Computed values

compound; system; method; remark; free-hole density normalized to the dopant density (p/N_dop)
CdTe (F-43m) with Li on 3.12% of the Cd sites (4.5×10²⁰ cm⁻³); periodic array of neutral dopants, at the undoped r2SCAN+rVV10 lattice, no spin-orbit coupling; TASK on r²SCAN geometries; not checked against measurements; 1
GaSb (F-43m) with Ge on 1.56% of the Sb sites (2.7×10²⁰ cm⁻³); periodic array of neutral dopants, at the undoped r2SCAN+rVV10 lattice, no spin-orbit coupling; LAK on r²SCAN geometries; not checked against measurements; 1
2H-MoTe2 (P63/mmc) with Nb on 4.17% of the Mo sites (5.4×10²⁰ cm⁻³); bulk layered crystal, periodic array of neutral dopants, at the undoped r2SCAN+rVV10 lattice, no spin-orbit coupling; LAK on r²SCAN+rVV10 geometries; not checked against measurements; 1
F-43m ZnTe with [Na_Zn] = 1.1×10²¹ cm⁻³ (6.25% of Zn sites); ordered doping with neutral centers, lattice parameters constrained to undoped r2SCAN+rVV10 values, excluding spin-orbit coupling; r2SCAN meta-GGA; not checked against measurements; 1